LiBe2AlTe4 (I-4), carriers: holes
functional: a thermal average over PBEsol's bands (fitted to HSE06's, with spin-orbit coupling)
holes' conductivity mass on HSE06's bands: 0.551 mₑ

Hf2Ta5Pd (P4/mmm)
functional: PBEsol with the coupling to phonons
Sommerfeld coefficient γ: 32.90 mJ/(mol K²)